DFT results

Sn$_2$Ge$_2$STe$_2$Se in Pm, No. 6 was studied in DD-r2SCANH, where its computed minimum direct energy gap equals 1.001 eV. Within r2SCAN, ScZr$_3$N in Pm$\bar{3}$m, No. 221 is found to have a lattice parameter a of 4.568 Å, a D$_{calc}$ of 5.795 g/cm³ and an average distance from each atom to its closest neighbor of 2.473 Å. Be$_5$Ti in P6/mmm, No. 191 was studied in rMS-RPBEl, where its average DOS within approximately ±0.2 eV of the Fermi level equals 0.316 states/eV per atom. Within PBEsol, LiLa$_2$AuO$_2$Te$_2$ in P$\bar{4}$m2, No. 115 (remark: doubtful: two programs disagree under PBEsol) is found to have a conduction-band effective mass of 0.26 m_0.